Computed values

ordered Mg$_{0.2}$Hg$_{0.4}$Zn$_{0.4}$Te(1 0 0) surface in Imm2, 4.4 Å thick film / hybrid DFT (HSE06) / computed band-gap energy: 2.26 eV